r2SCAN+rVV10//rev-vdW-DF2 run on CH3OH* → CH3O* + H* on the Al-terminated Al3Ti(110) surface (remark: the same calculation in rev-vdW-DF2 missed its lab check) finished: activation barrier relative to the adsorbed reactant = 0.61 eV, apparent activation energy relative to the gas-phase reactant = -0.16 eV
r2SCAN+rVV10//rev-vdW-DF2 run on C2H2* → CHC* + H* on the Si-terminated Mo5Si3(110) surface (remark: the same calculation in rev-vdW-DF2 missed its lab check) finished: activation barrier relative to the adsorbed reactant = 1.74 eV, apparent activation energy relative to the gas-phase reactant = -1.20 eV
optB88-vdW//rev-vdW-DF2 run on the reaction CH3CHCH* → CH2CHCH* + H* on Cu(111) (remark: the same calculation in rev-vdW-DF2 missed its lab check) finished: activation barrier relative to the adsorbed reactant = 1.24 eV
RPBE//rev-vdW-DF2 run on scission of C2H5* into CH3CH* and H* on the (011) face of PtSi terminated by Si (axes b < a < c) finished: activation barrier relative to the adsorbed reactant = 1.98 eV
rev-vdW-DF2 run on CH3C(CH)OH* → CH3C(CH)O* + H* on the Si-terminated NiSi2(111) surface (remark: this method missed its lab check) finished: activation barrier relative to the adsorbed reactant = 0.75 eV
RPBE//rev-vdW-DF2 run on elementary step cyclo[C(CHCH2)CHCHCHCH]* → cyclo[C(CCH2)CHCHCHCH]* + H* on the Al/Ir-terminated IrAl(110) surface finished: activation barrier relative to the adsorbed reactant = 1.13 eV
RPBE//rev-vdW-DF2 run on surface reaction NH3_ads → NH2_ads + H_ads on Ir(111) with 7.8 × 10¹⁴ cm⁻² of preadsorbed NH, A = 1.03 nm² (remark: the reactant is unbound in this method, so this means little) finished: activation barrier relative to the adsorbed reactant = 1.25 eV
rev-vdW-DF2 run on SiF2I* dissociation into SiFI* and F* on the Si-terminated C49-TiSi2(021) surface (a < c < b) (remark: this method missed its lab check; a pose with a barely broken bond is lower) finished: activation barrier relative to the adsorbed reactant = 0.64 eV
optB88-vdW//rev-vdW-DF2 run on CH3C(O)CHC(CH2)O* → CH2C(O)CHC(CH2)O* + H* on Co(0001) (remark: the same calculation in rev-vdW-DF2 missed its lab check) finished: activation barrier relative to the adsorbed reactant = 0.84 eV
optB88-vdW//rev-vdW-DF2 run on dissociation step Mo(NH3)(CO)3(ad) → Mo(CO)3(ad) + NH3(ad) on β-Mo2N(001) with mixed Mo/N termination (remark: the same calculation in rev-vdW-DF2 missed its lab check) finished: activation barrier relative to the adsorbed reactant = 0.87 eV
r2SCAN+rVV10//rev-vdW-DF2 run on bond cleavage in adsorbed SiHOC(CH3)(CHC(CH3)(O)) yielding the adsorbates SiOC(CH3)(CHC(CH3)(O)) and H on the Si-terminated (011) facet of the MnP-type phase of RhSi (cell edges b < a < c) (remark: the same calculation in rev-vdW-DF2 missed its lab check) finished: activation barrier relative to the adsorbed reactant = 0.96 eV
rev-vdW-DF2 run on the reaction Al(C2H5)I* → Al(C2H5)* + I* on Al-terminated θ-CuAl2(001) (remark: this method missed its lab check; the saddle has no imaginary mode on a rigid slab) finished: activation barrier relative to the adsorbed reactant = 0.28 eV
rev-vdW-DF2 run on reaction Rh(acac)(CO)2* → Rh(CH3C(O)CHC(CH2)O)(CO)2* + H* on Rh(111) precovered with 5.7 NH per nm², 1.57 nm² cell, acac: acetylacetonate (remark: this method missed its lab check on clean surfaces' barriers; the barrier may be too high, as the path starts above the reactants' lowest state) finished: activation barrier relative to the adsorbed reactant = 0.72 eV, apparent activation energy relative to the gas-phase reactant = -1.70 eV, ETS(covered) − ETS(clean), both relative to the gas phase = 1.22 eV
RPBE//rev-vdW-DF2 run on breakdown of CH2C(O)CHC(C)O already adsorbed on ruthenium (10-11) into CH2C(O)CHCO* and adsorbed C finished: activation barrier relative to the adsorbed reactant = 0.99 eV
RPBE//rev-vdW-DF2 run on surface reaction Al(N(CH3)2)Cl2(ads) → AlCl2(ads) + N(CH3)2(ads) on the Al termination of Al3Ta(110) finished: activation barrier relative to the adsorbed reactant = 1.07 eV, apparent activation energy relative to the gas-phase reactant = -0.45 eV
RPBE//rev-vdW-DF2 run on reaction Mo((CH3)3CN)(N(CH3)2)2* → Mo((CH3)3CN)(N(CH3)2)* + N(CH3)2* on Si-terminated Mo3Si(110) finished: activation barrier relative to the adsorbed reactant = 0.59 eV
r2SCAN+rVV10//rev-vdW-DF2 run on reaction Al(CH3CH(CH2)CH3)(Me-amd)* → Al(CH3CH(CH2)CH3)* + Me-amd* on Al-terminated RuAl(100), Me-amd: N,N'-dimethylacetamidinate (remark: the same calculation in rev-vdW-DF2 missed its lab check) finished: activation barrier relative to the adsorbed reactant = 0.73 eV
r2SCAN+rVV10//rev-vdW-DF2 run on the reaction SiI2* → SiI* + I* on Mo(111) (remark: the same calculation in rev-vdW-DF2 missed its lab check; the path may rise further; only an estimate, as no saddle converged; a reactant or product has no intact minimum; further bonds break past the saddle) finished: activation barrier relative to the adsorbed reactant = 0.00 eV, apparent activation energy relative to the gas-phase reactant = -4.55 eV
rev-vdW-DF2 run on surface reaction N2(ads) → 2 N(ads) on Si-terminated IrSi(011) (lattice constants b < a < c) (remark: this method missed its lab check; a much lower path may exist) finished: activation barrier relative to the adsorbed reactant = 2.98 eV, apparent activation energy relative to the gas-phase reactant = 2.87 eV
r2SCAN+rVV10//rev-vdW-DF2 run on dissociation of adsorbed CH2CHCHCH2 into adsorbed CH2CHCHCH and H on the N/Ti-terminated TiN(100) surface (remark: the same calculation in rev-vdW-DF2 missed its lab check) finished: activation barrier relative to the adsorbed reactant = 2.24 eV, apparent activation energy relative to the gas-phase reactant = 0.69 eV
r2SCAN+rVV10//rev-vdW-DF2 run on reaction Ni(iPr-amd)2* → Ni(iPr-amd)* + iPr-amd* on Al/Ni-terminated NiAl(110), iPr-amd: N,N'-diisopropylacetamidinate (remark: the same calculation in rev-vdW-DF2 missed its lab check; the barrier may be far too high, as the path may not begin at the reactant's lowest pose; only an estimate, as no saddle converged) finished: activation barrier relative to the adsorbed reactant = 1.17 eV, apparent activation energy relative to the gas-phase reactant = -1.05 eV
RPBE//rev-vdW-DF2 run on SiF2I* → SiF2* + I* on the Si-terminated CoSi2(111) surface finished: activation barrier relative to the adsorbed reactant = 0.10 eV
optB88-vdW//rev-vdW-DF2 run on bond scission step SiI2OC(CH3)(CHC(CH3)(O))* → SiIOC(CH3)(CHC(CH3)(O))* + I* on the Ru/Si termination of CsCl-type RuSi(110) (remark: the same calculation in rev-vdW-DF2 missed its lab check) finished: activation barrier relative to the adsorbed reactant = 0.11 eV
optB88-vdW//rev-vdW-DF2 run on surface decomposition of CH2CHCHCH* to CHCHCHCH* + H* on the Si termination of tetragonal-phase MoSi2(112) (remark: the same calculation in rev-vdW-DF2 missed its lab check; the surface itself rearranges) finished: activation barrier relative to the adsorbed reactant = 1.57 eV